First-principles data

When the SnZnSb<sub>2</sub> (1 0 0) surface in I-42d, No. 122 is calculated with r2SCAN+rVV10, the surface energy is 0.7 J/m2.

We ran r2SCAN on Pd<sub>2</sub>CoMn<sub>2</sub> in I4/mmm, No. 139 (remark: the magnetic order is undecided) and found that its largest atomic moment is 3.69 μB, its magnetisation is 0.00 T, its size of the spin polarisation at Fermi level is 0.00 % and its lead of parallel spins over the best other order is -2 meV per magnetic atom.